| crystal | space group | system | method | result |
|---|---|---|---|---|
| CoPt₂NiSi₄ | Pm, #6 | - | PBEsol | a-axis length 5.305 Å; unit cell dimension b 3.409 Å; unit-cell parameter c 5.832 Å; mass density 9.762 g/cm^3; mean nearest-neighbour distance 2.306 Å; β angle of the conventional unit cell 90.14 ° |
| NaSr2TaS6 | Fm-3m | - | SevenNet-l3i5 (machine-learned potential) | lowest ω_opt(Γ) (< 0 if imaginary) -117.0 cm-1 |
| Mg₂TiSiO₆ | R3, #146 | at 6 GPa | GW (G₀W₀@PBE) | theoretical electronic band gap 5.84 eV |
| Ge3Si5 | Amm2 | -0.8% uniaxial strain along [010] | SevenNet-l3i5 (machine-learned potential) | lowest ω_opt(Γ) (< 0 if imaginary) 91.63 cm-1 |